CrOBr (Pmmn)
functional: r²SCAN+U+rVV10
Bader partial charge averaged over Cr sites: 1.74 e
Bader partial charge averaged over O sites: -1.24 e
Bader partial charge averaged over Br sites: -0.51 e

AgPS (Pnma, no. 62)
functional: r2SCAN
Bader partial charge averaged over Ag sites: 0.38 e
Bader partial charge averaged over P sites: 0.37 e
Bader partial charge averaged over S sites: -0.75 e